| formula | symmetry | case | theory | remark | S 2p BE shift vs. pristine crystal [eV] | initial-state component of the sulfur 2p XPS chemical shift, referenced to the defect-free host [eV] | final-state term of the S 2p CLS (referenced to the defect-free bulk) [eV] |
|---|---|---|---|---|---|---|---|
| 2H-MoS2 | #194 | pair made of a substitutional O impurity at the S site and a substitutional O impurity at the S site (O_S–O_S), 2H polytype, at the measured lattice, charge 0, atom: S with 3 Mo at 2.39 to 2.41 Å, 5.5 Å from the defect | r2SCAN ΔSCF | such values missed their lab check, which had only other elements | 0.05 | 0.05 | 0.00 |